Computed values

We ran r2SCAN meta-GGA on Al5Si3 (Pmma) and found that its formation energy is 0.06 eV per atom.

We ran r2SCAN meta-GGA on CsInSb3As (Pnma, #62) and found that its volume is 36.4 Å³ per atom.

We ran r2SCAN+rVV10 on Hg2TeF5 (P4_12_12, #92) and found that its density is 7.13 g/cm³, its energy above competing phases is 19 meV/atom, its cohesive energy is 2.78 eV/atom and its states at Fermi level is 0.05 per eV per atom.

When the (100) surface of Cs2Co2PtTe6 (P21/c) (no spin) is calculated with r2SCAN meta-GGA, the ionization energy is 0.81 eV.

We ran r2SCAN+DMFT at 600 K with no U on the anions and a fixed double counting, paramagnetic, from the conductivity under 0.5 eV on the potassium cobalt antimonide KCo2Sb2 (I4/mmm, #139) (double counting: fixed, bands: r2scan, kelvin: 600, wavelength: 5000) and found that its plasma energy of the conductivity under 0.5 eV by DMFT is 3.01 eV.

We ran r2SCAN meta-GGA on the (110) face of lithium iron silicide LiFeSi2 (Fm-3m, #225) (spin-unpolarized) and found that its surface energy is 0.96 J/m².

We ran HSE06 hybrid DFT on KTlBaZn2Si2Te8 (P222) and found that its formation energy is -0.68 eV per atom.

We ran r2SCAN meta-GGA on Y3ScSi4O14 (P2, #3) and found that its shear modulus is 65 GPa and its Young's modulus is 171 GPa.

We ran r2SCAN meta-GGA on the yttrium bismuth aluminum oxide YBiAl2O6 (Pmc2_1, #26) and found that its bulk modulus is 200 GPa.

When the gold chromium oxide Au3Cr11O18 (P-1, #2) is calculated with r2SCAN+U, the formation energy is -1.97 eV per atom.

When CsSi8H (P2/m, #10) is calculated with HSE06 hybrid DFT, the calculated band gap is 1.21 eV.

We ran HSE06 hybrid DFT on Al5AsP4 (I-4, #82) and found that its volume is 21.0 Å³ per atom.

We ran the Boltzmann equation for a metal (on r2SCAN's electron-phonon coupling, with PBEsol's spin-orbit correction) on the hafnium zirconium nitride HfZrN2 (P4/mmm, #123) (spin-orbit: if heavy) and found that its phonon-limited resistivity at 300 K is 15.19 μΩ cm, its phonon-limited resistivity at 300 K along the best direction in r2SCAN, with any correction for spin-orbit coupling is 15.16 μΩ cm, its ratio of the highest to the lowest resistivity by direction in r2SCAN, with any correction for spin-orbit coupling is 1.00, its mean free path of electrons at 300 K in r2SCAN, with any correction for spin-orbit coupling is 4.6 nm, its Drude lifetime of the electrons at 300 K in r2SCAN, with any correction for spin-orbit coupling is 4.0 fs and its resistivity at 300 K of a square wire 8 nm wide in r2SCAN, with any correction for spin-orbit coupling is 21.5 μΩ cm.

We ran r2SCAN+rVV10 on the (010) surface of TlBi2SbTe2I6 (C2) and found that its surface energy is 0.22 J/m².

We ran phonons alone in r2SCAN, at 300 K on the cesium sodium sulfide Cs2NaS (P6_3/mmc, #194) (spin-orbit: if heavy) and found that its phonon-limited resistivity at 300 K in r2SCAN, with any correction for spin-orbit coupling is 13.74 μΩ cm and its mean free path of electrons at 300 K in r2SCAN, with any correction for spin-orbit coupling is 37.8 nm.

We ran r2SCANh on pyrochlore Hg2Ta2O7 and found that its electronic permittivity is 5.62, its lowest optical vibration at Γ is 45 cm⁻¹ and its highest vibration at Γ, with the longitudinal shift is 920 cm⁻¹.

We ran Boltzmann transport with scattering in proportion to the density of states (r2SCAN's bands fitted to HSE06's, with spin-orbit coupling) on HfMoTe2S2 (P-3m1, #164) (temperature: 300, bands: hse06) and found that its Seebeck coefficient without doping at 300 K, with scattering in proportion to the density of states is -62 μV/K.

When K2CaBi2 (P4/mbm) is calculated with r2SCAN+rVV10, the shear modulus is 16 GPa and the Young's modulus is 38 GPa.

We ran r2SCAN meta-GGA on Fe6Si6H (P2_1, #4) and found that its formation energy is -0.21 eV per atom.

We ran r2SCAN meta-GGA on the (210) surface of Ti2C (P42/mnm) and found that its work function is 3.62 eV.

We ran r2SCAN, Reuss's bound at 300 K on alpha-terbium metaborate and found that its Reuss bulk modulus at 300 K by r2SCAN is 111.1 GPa.

When ZnBeS2 (Pmm2) is calculated with HSE06 hybrid DFT, the volume is 17.0 Å³ per atom.

When the beryllium aluminum selenide BeAl2Se4 (I-4, #82) is calculated with HSE06 hybrid DFT, the calculated band gap is 3.28 eV.

We ran r2SCAN meta-GGA on Ga9Al3O17 (R3m) and found that its magnetic moment is 0.00 μB per atom.